- Pt2AuAg8 [C2/m], (001) surface, 6.1 Å film: GGA-PBEsol workfunction 4.67 eV